Calculated properties

bare NiSi (010) substrate (Pnma axes, b < a, c), surface Ni atom (bonded to 4 Si, and to I of the adsorbate; 0.2 Å above the adsorbate-free surface's top heavy atom; one of 2 alike) beside reacted HfI4 (split into HfI2 (on Ni and Si), I (on Ni) and I (on Si)), coverage = 0.89/nm2 / r2SCAN ΔSCF on r2SCAN+rVV10 geometries (remark: its lab check passed, but had no case like this; the thin slab distorts; the surface is metastable, as it has a lower form; its calibration, in a metal, may not carry over; other products may be lower) / core-level Ni 2p3/2 binding energy (from the Fermi level, calibrated to one measured line): 852.90 eV